Calculated properties

According to rev-vdW-DF2//r2SCAN+rVV10, the reaction H* + H* → H2(g) (recombinative desorption) at neighbouring atoms of two dimers in one row (Ge-H and Ge-H) on H-covered Si(001)-2×1, with its top layer of Ge (2.36 nm² cell) (remark: not checked against measurements; its electronic state is in doubt) has a pre-desorption reaction energy (to adsorbed products) of 1.41 eV and an energy required to desorb the gaseous product of 0.12 eV. According to r2SCAN+rVV10, GaCl3 on amorphous SiO2 with 4.1 OH/nm² (coverage 0.69 per nm², intact) (remark: this method missed its lab check; one small patch, and a learned potential made the glass; counts from the monomer, though the vapour can be largely dimers; the surface is metastable, as it has a lower form) has an energy of adsorption, negative when adsorption is favorable of -1.38 eV. At the ωB97M-V//r2SCAN+rVV10 level, SiH4 adsorbed on bare zinc-blende ZnS(110) (coverage 0.82 per nm², intact) (remark: the same calculation in r2SCAN+rVV10 missed its lab check) shows an energy of adsorption, negative when adsorption is favorable of -0.40 eV. At the HSE06 on r2SCAN geometries level, a Zn atom (bonded to 4 O; 3.74 Å from the defect) at interstitial H (charge -1; as H on metal; nearest metals Ga at 1.5 Å, Ga at 2.8 Å, Zn at 3.0 Å, Ga at 3.1 Å and Zn at 3.7 Å) in amorphous InGaZnO4 of low density (5.24 g/cm³) (remark: such values missed their lab check; a learned potential made the glass; usually not the lowest form at this charge) shows a C_Q(⁶⁷Zn) of -33.1 MHz. At the transition-state theory on rev-vdW-DF2//r2SCAN+rVV10 level, the reaction N-H* + Ru(cymene)(chd) → N-Ru(cymene)(chd·H)* (Ru(cymene)(chd) = (1,3-cyclohexadiene)(p-cymene)ruthenium) on AlN(0001) with 75% of the surface Al atoms bearing NH2 and 25% bearing NH3 (1.00 nm² cell, gas at 10 Pa) (remark: this method missed its lab check on sticking probabilities; a higher saddle may lie on the way; a lower path may exist; crowded by its periodic images; the polar slab has an unscreened field) shows an E_a(from adsorbed state, 250 °C) in the Arrhenius rate law of 2.18 eV, a base-10 logarithm of the unimolecular rate constant from the adsorbed state in s⁻¹ at 250 °C of -9.1 and a log10 of the forward turnover frequency in s⁻¹ at 250 °C, neglecting the reverse reaction of -16.3. According to RPBE-D3//r2SCAN+rVV10, SiMe3(NHSiMe3) adsorbed on amorphous HfO2 with 6.7 OH per nm² (coverage 0.84 per nm², intact) (remark: not checked against measurements; one small patch, and a learned potential made the glass) has an energy of adsorption, negative when adsorption is favorable of -1.19 eV. According to ωB97X-D3(BJ), gaseous Ru(PhEt)(cod)⁻ (doublet, anion of: (1,5-cyclooctadiene)(ethylbenzene)ruthenium) (remark: the ion is at best metastable) has a minimum Ru–C distance between central atom and ligand of 2.078 angstrom, a longest Ru–C distance from the central atom to a ligand of 2.583 angstrom and a PhEt-Ru-cod angle of 177 degrees. At the PBEsol ΔSCF on r2SCAN+rVV10 geometries level, a surface Si atom (bonded to 3 N, and to C of the adsorbate; 0.3 Å below the adsorbate-free surface's top heavy atom; one of 2 alike) beside intact adsorbed pyridine on adsorbate-free β-Si3N4(0001) (coverage 0.67 per nm²) (remark: its lab check passed, but had no case like this; the surface is metastable, as it has a lower form) shows a Si 2p3/2 core-level binding energy (CLBE, from the surface's pre-adsorption vacuum level, aligned to one measured peak) of 106.78 eV and a XPS chemical shift of Si 2p3/2 from the substrate component of 0.06 eV. At the ωB97M-V//ωB97X-D3(BJ) level, the gas-phase dissociation MoEtCl⁺ → MoEt⁺ (rearranged) + Cl (remark: not checked against measurements) shows a dissociation energy at 0 K of 3.37 eV. At the r2SCAN + T-matrix and Boltzmann transport level, a Mg interstitial defect in zinc-blende silicon carbide (charge +2, no free-carrier scattering, 1e20 defects/cm³) (remark: this method missed its lab check on dopants that give free carriers; the defect's scattering is probably a little low; may not be converged in the phonon mesh) shows a κ_ph at T = 200 K of 447 W/(m·K), a κ_ph at T = 400 K of 208 W/(m·K) and a κ_ph at T = 600 K of 141 W/(m·K). At the HSE06-D3(BJ)//r2SCAN+rVV10 level, the reaction In (adatom) + Si (top layer) → In (top layer) + Si (adatom) (incorporation of an adatom) on clean silicon (001) 2×1 surface under an equibiaxial in-plane strain of +1.5% (2.44 nm² cell) (remark: not checked against measurements; includes a change in the dimers' buckling and spins) shows an energy of incorporation, negative when favorable of 0.41 eV. At the scalar-relativistic r2SCAN level, an isolated pair of neutral O and La atoms (lowest electronic state found, positive if the La end is positive) shows a μ at 0.6 Å separation of 3.62 D, a μ at 0.7 Å separation of 3.89 D, a μ at 0.8 Å separation of 3.08 D, a μ at 0.9 Å separation of -1.58 D, a μ at 1 Å separation of -2.65 D and a μ at 1.1 Å separation of -2.83 D. According to LAK on r2SCAN geometries, an O atom (bonded to 3 In and 1 Zn at 1.96 to 2.31 Å) in amorphous In-Ga-Zn oxide (In:Ga:Zn = 2:1:1) (defect-free, quenched sample 6) (remark: such values missed their lab check; a learned potential made the glass) has a nuclear quadrupole coupling constant C_Q of ¹⁷O of 0.82 MHz. At the PBEsol on rescaled r2SCAN geometries level, interstitial F in TiAl3 (I4/mmm) (under 1 bar each of HF and H2, if no compound forms) (remark: not checked against measurements) shows a log10 of the equilibrium concentration of dissolved F in atoms per host atom at 100 °C of -23.9, a log10 of the equilibrium concentration of dissolved F in atoms per host atom at 400 °C of -15.1 and a log10 of the equilibrium concentration of dissolved F in atoms per host atom at 800 °C of -11.0. According to r2SCAN+rVV10, an isolated slab with 4 metal-atom layers built from bulk ferroelectric Pca21 Hf0.5Zr0.5O2 in the (011) orientation (polar axis c, Hf and Zr in alternate planes, with 1 × (OH⁻ added on the positive face and H⁺ added on the negative face) per 37 Å² cell) (remark: not checked against measurements) has a separation of cation layers 1 and 2 (layer 1 at the face with positive polarization charge) of 1.344 angstrom, a separation of cation layers 2 and 3 (layer 1 at the face with positive polarization charge) of 2.057 angstrom and a separation of cation layers 3 and 4 (layer 1 at the face with positive polarization charge) of 1.544 angstrom. According to r2SCAN (VASP), interstitial F at the intrinsic stacking fault on (111) in Ru (Fm-3m) (remark: not checked against measurements) has a ΔE_seg, most favourable site in the fault, negative values favouring segregation of 0.264 eV and an E_seg at the most stable site near the fault, negative for binding of -0.017 eV. According to LAK on r2SCAN geometries, an O atom (neighbours In at 2.16 Å (which has 5 O), In at 2.17 Å (4 O), In at 2.20 Å (5 O), In at 2.28 Å (6 O); 2.92 Å from the defect) at an O vacancy (charge +1; the missing O was bonded to 3 In; nearest metals In at 2.0 Å, In at 2.2 Å, In at 2.3 Å, In at 3.1 Å and In at 3.6 Å) in amorphous In-Ga-Zn oxide (In:Ga:Zn = 10:1:1) (remark: not checked against measurements; a learned potential made the glass; it may ionize in a larger cell; this form is never the stable one in HSE06) has a ¹⁷O isotropic hyperfine coupling constant of -61.4 MHz, a smallest-magnitude ¹⁷O A-tensor principal component of -52.6 MHz, an intermediate-magnitude principal value of the ¹⁷O hyperfine tensor of -52.7 MHz and a largest-magnitude principal component of the oxygen-17 hyperfine interaction of -78.9 MHz. According to r2SCAN-D4//ωB97X-D3(BJ), the gas-phase dissociative ionization e⁻ + CuCl(C2Me2) → CuCl⁺ + MeC≡CMe + 2 e⁻ (C2Me2: 2-butyne) (remark: not checked against measurements) has a 0 K thermochemical limit for the reaction of 11.97 eV. At the HSE06 on r2SCAN geometries level, an O atom (bonded to 4 In; 3.01 Å from the defect) at an O vacancy holding one H (charge -1; as H on metal; the missing O was bonded to 3 In; nearest metals In at 2.1 Å, In at 2.4 Å, In at 2.5 Å, In at 3.2 Å and In at 3.6 Å) in amorphous In2O3 (remark: such values missed their lab check; a learned potential made the glass; it may ionize in a larger cell; metals trap two of the electrons, and in HSE06 such forms are almost never as stable as charge +1; includes a lasting rearrangement of the glass) shows a nuclear quadrupole coupling constant C_Q of ¹⁷O of -3.21 MHz. At the HSE06 on r2SCAN+rVV10 geometries level, a free-standing (011) film of 4 cation layers cut from polar orthorhombic (Pca21) ZrO2 (polar axis c, with 3 H2O taken up on each face and 1 × (H⁺ taken off on the positive face and H⁺ added on the negative face) per 38 Å² cell) (remark: this method missed its lab check; some molecules are loosely bound and turn easily; sensitive to the arrangement of H; the k-mesh can miss a band edge) shows an ionization energy (IE) from the bulk VBM at the face with positive polarization charge of 7.58 eV and a bulk-referenced ionization potential of the negatively polarized surface of 7.48 eV. According to TASK, O vacancy close to the GaN(0001)/Al2O3 interface (1.1 Å into the amorphous Al2O3 from interface 2, the N face, (000-1), of GaN against Al2O3, at a site bonded to 3 Al) (remark: one site in one model; one charge is only metastable; the glass itself may hold the carrier; the defect moves or rebonds away from this site; the same calculation in HSE06 missed its lab check) has a (0/-1) charge transition level above the VBM of GaN of 3.39 eV. At the r2SCAN+rVV10 level, the reaction Ru(tmm)(CO)3 → C7H5O3Ru* + H* (by C-H scission; Ru(tmm)(CO)3 = tricarbonyl(trimethylenemethane)ruthenium) at a full inhibitor layer of trimethoxy(propyl)silane (bound by Si(nPr)(OMe)3 → SiC5H13O2* + CH2O* + ½ H2; 2.0 per nm²) on W (110), bare (1.48 nm² cell) (remark: an unconfirmed saddle; the inhibitors move aside, over an unknown barrier) shows a Bader partial charge on the reacting W atom in the transition-state structure of 0.38 e, a Bader partial charge on the reacting C atom in the transition-state structure of -0.36 e and a Bader partial charge on the reacting H atom in the transition-state structure of -0.17 e. According to ωB97M-V//r2SCAN+rVV10, the ligand transfer F* + SiCl2(CH3)2 → Cl* + SiFCl(CH3)2, which hands Cl to a top Zn atom (originally bonded to 4 F and 1 O) on fluorinated wz-ZnO(10-10), 11.9 F nm⁻² (1.34 nm² cell) (remark: r2SCAN+rVV10 missed its lab check on barriers; a higher saddle may lie on the way; the surface is metastable, as it has a lower form) has an activation energy E_a, referenced to the adsorbed state of 0.61 eV, an E_TS − E_separated reactants of -0.06 eV, an E_a,rev (from the adsorbed products) of 1.39 eV and an overall activation barrier including product desorption (maximum energy increase from any state to a subsequent one) of 0.61 eV. According to r2SCAN, a Si-for-Ge substitution neighboring a H interstitial defect in rutile germanium oxide (P42/mnm, no. 136) (charge +1) has a QTAIM charge of a single O atom 1.1 Å away from the defect centre of -1.35 e, a mean QTAIM charge q(O) of 2 atoms 1.7 Å from the centre of the defect of -1.41 e, a mean QTAIM charge q(O) of 2 atoms 2.3 Å from the centre of the defect of -1.41 e, a QTAIM charge of a single O atom 2.5 Å away from the defect centre of -1.30 e, a QTAIM charge of a single O atom 2.7 Å away from the defect centre of -1.43 e and a mean QTAIM charge q(Ge) of 2 atoms 2.9 Å from the centre of the defect of 2.57 e.